Formula & Space group & System & Theory & Surface energy [J/m2] \\
\hline
Ni8Pt & Immm & (103) surface & r2SCAN meta-GGA & 1.9 \\
MgZn$_{2}$As$_{2}$ & P$\bar{3}$m1 & (0001)-oriented surface & r2SCAN+rVV10 & 0.7 \\
ScRu2Sb & Fm-3m & (110) surface & DFT (PBEsol) & 1.9 \\
BaPtSi$_{2}$P & I4mm & (103)-oriented surface & DFT (PBEsol) & 0.9 \\
YNiZnSi$_{2}$ & I$\bar{4}$m2 & (110)-oriented surface, spin-restricted & r2SCAN meta-GGA & 1.6 \\
mercury sulfide & Pnma & (013)-oriented surface & r2SCAN meta-GGA & 0.2 \\
CdBrCl & R3m & (0001)-oriented surface & r2SCAN+rVV10 & 0.1 \\
Al3Te5 & P21/c & (001) surface & r2SCAN meta-GGA & 0.3 \\
Ga3GeSbAs2 & Imm2 & (110) surface & r2SCAN meta-GGA & 0.7 \\
TaBeB & C2/m & (20$\bar{1}$)-oriented surface & r2SCAN meta-GGA & 3.5 \\
In$_{4}$AsP$_{3}$ & I$\bar{4}$2m & (101)-oriented surface & r2SCAN+rVV10 & 1.0 \\
vacancy-ordered double perovskite cesium tellurium bromide & Fm$\bar{3}$m & (100)-oriented surface & r2SCAN+rVV10 & 0.3 \\